According to DD-PBE0 on HSE06 geometries, an interstitial N atom in ZnO (zinc oxide) (charge +2, spin 1/2, about Cs symmetry, nucleus: Zn with 3 O at 1.89 to 1.96 Å and 1 N at 1.97 Å, 1.97 Å from the atom with the most spin) (remark: this charge is never the stable one) has a zinc-67 nuclear quadrupole coupling constant (NQCC) of 27.6 MHz and a local spin population from Voronoi analysis of 0.001 electrons.
According to r²SCAN+rVV10//rev-vdW-DF2, the reaction SiO* → O* + Si* on Si-terminated tetragonal WSi2(112) (remark: not checked against measurements; the surface itself rearranges) has an energy of reaction with all species adsorbed separately of -0.07 eV.
At the optB88-vdW//rev-vdW-DF2 level, B–H bond cleavage in adsorbed BH on Rh(111), leaving B* and H* (remark: not checked against measurements) shows an energy of reaction with all species adsorbed separately of 0.24 eV.
According to transition-state theory on r²SCAN+rVV10, bis(ethylcyclopentadienyl)ruthenium adsorbed on a full inhibitor layer of CF3COOH (bound by CF3COOH → C2O2F3* + ½ H2; 6.1 per nm²) on Cu (111), bare (1.48 nm² of surface per supercell) (remark: not checked against measurements; the adsorbed precursor is ionized, so this holds only at about one per cell; with estimated vibrations) has a molecular desorption activation energy from the local Arrhenius slope at 250 °C of 0.81 eV, a log10 of the pre-exponential for desorption of the adsorbed molecule without reaction, in s⁻¹, at 250 °C of 18.2, a base-10 logarithm of the rate constant for desorption of the intact molecule in s⁻¹ at 150 °C of 8.6, a base-10 logarithm of the rate constant for desorption of the intact molecule in s⁻¹ at 250 °C of 10.5 and a base-10 logarithm of the rate constant for desorption of the intact molecule in s⁻¹ at 350 °C of 11.7.
According to HSE06-D3(BJ)//r²SCAN+rVV10, the reaction [C6H5N]H* + MoO2Cl2 → [C6H5N]MoO2Cl* + HCl at a full inhibitor layer of aniline (bound by aniline + OH* → C6H6N* + H2O; 4.5 per nm²), less one molecule per cell, on amorphous Al2O3 with 7.2 OH per nm² (1.11 nm² cell) (remark: not checked against measurements; one patch of a glass that a learned potential made; the slab has a lower form) has an apparent barrier (transition state vs. separated reactants) of 0.06 eV, an activation barrier from the adsorbed state of 0.62 eV, an energy change of reaction from isolated reactants to adsorbed products of -0.41 eV and an overall energy change of reaction from isolated reactants to isolated products of -0.21 eV.
At the HSE06 on r²SCAN geometries level, a Zn atom (bonded to 5 O; 3.79 Å from the defect) at an O vacancy (charge 0; the missing O was bonded to 1 In and 3 Zn; nearest metals Zn at 1.7 Å, In at 1.9 Å, Zn at 1.9 Å, Zn at 2.2 Å and Zn at 3.0 Å) in amorphous In-Zn-O with In:Zn = 1:3 (remark: such values missed their lab check; a learned potential made the glass; it may ionize in a larger cell) shows a QCC C_Q for Zn-67 of 15.4 MHz.
At the PBE0-D3(BJ) level, the gas-phase reaction YCl2(NiPr2) → YCl2 + NiPr2 shows a r(Y-N), leaving ligand, reactant geometry of 2.109 Å, a total WMBO to the leaving ligand of 0.89, a relaxed force constant of the dissociating bond of 249 N/m, an atoms-in-molecules (AIM) charge on the leaving ligand in the reactant of -0.59 e and a De to unrelaxed fragments of 395 kJ mol⁻¹.
At the ωB97M-V//ωB97X-D3(BJ) level, the HOCO⁺ + OH⁻ channel in the electron-impact ion-pair dissociation of gas-phase CO(OH)2 (parent molecule: carbonic acid) (remark: not checked against measurements) shows a 0 K thermochemical threshold energy of 11.08 eV.
According to r²SCAN+rVV10, an interstitial O at the 180° domain wall on (010) in polar orthorhombic (Pca21) HfO2 (with the tetragonal pattern reversed and the polar layers in register, which is locally Pbca, charge -2, defect at (0, 0, 0.5) of the non-polar parent's cell, one defect per 53 Å² of wall) (remark: not checked against measurements; the defect partly reverses its neighbours; the defect changes its form as the wall passes; a layer can be half reversed, so the wall's places are only nominal; the extra O can hold its layer partly reversed; uncorrected for its images' field, which can attract the wall) has an Eb to the domain wall (positive if attractive) of 0.018 eV.
At the ωB97X-D3(BJ) level, the gas-phase protolysis SiHCl3 + HN(CH3)2 → SiHCl2N(CH3)2 + HCl shows a first reactant's reacting Si–Cl bond length of 2.03 Å, a MBO(Si–Cl) for the reacting bond in the first reactant of 1.22, an atomic charge of Si in the first reactant from Hirshfeld population analysis of 0.35 e, a reacting H-N bond distance in reactant 2 of 1.01 Å and a MBO(H–N) for the reacting bond in the second reactant of 0.98.
At the ωB97M-V with measured sublimation enthalpies and rev-vdW-DF2's formation energy of the solid level, the reaction 1/2 [Al(N(CH3)2)3]2(g) + CoCp(CO)2(g) + H2(g) → CoAl(s) + CH3CHCH2(g) + 3 CH3NCH2(g) + C2H4(g) + 2 CO(g) (remark: this method missed its lab check) shows a ΔHr at 298 K of 3.28 eV.
At the HSE06 hybrid DFT level, a Si vacancy near the interface of SiO2 on the polar faces of 4H-SiC (3.8 Å into the 4H-SiC from interface 2, the C face, (000-1), of 4H-SiC against SiO2, at a site bonded to 4 C, Fermi level at the VBM of 4H-SiC, against Si) (remark: one site in one model; the defect moves or rebonds away from this site; not checked against measurements) shows a defect formation energy in charge state +2 of 4.08 eV, a defect formation energy in charge state +1 of 5.32 eV and a defect formation energy in charge state 0 of 7.30 eV.